Computed values

B3 AlAs (110), 6.1 Å film by PBE+D3 -> ionization potential 5.41 eV [lab value: AlAs (F-43m): ionisation energy = 6 eV]
ilmenite SnCdO3 (11-20), 5.5 Å film by DFT (PBEsol) -> ionization potential 6.72 eV
4H-CdI2, two-dimensional crystal, 3 layers by PBE+D3(BJ) -> ionization potential 6.25 eV
MgPbO2 [P4/nmm], (100) surface, 9.6 Å film by PBEsol+D3(BJ) -> ionization potential 4.86 eV
Rh2O3(II)-type In2O3 (100), 11.9 Å film by DFT (PBEsol) -> ionization potential 5.89 eV [lab value: In2O3 (Ia-3): ionisation energy = 8.15 eV]
CdS, (11-20)-oriented film, about 8 Å thick, with Se for the outermost S by BLYP -> ionization potential 5.68 eV
InF3 (11-20) [No. 167], 8.1 Å film by r2SCAN+D4 -> ionization potential 10.04 eV
GaCuAsCl (010) [No. 9], 11.8 Å film by PBE+D4 -> ionization potential 4.66 eV